formula	system	method	remark	substitutional gold–rhodium vacancy pair energy relative to the most stable gold state there [eV]
lateral Au diffusion within the coincidence-lattice interface of Rh(111) on Ti-terminated TiN(111)	16:13 coincidence cell, rotation angle 13.9°, TiN strained by -0.4% and -0.4%	GGA-PBEsol	the same calculation in r2SCAN missed its lab check; an idealized interface; metastable, as the host can rebuild around the defect	1.35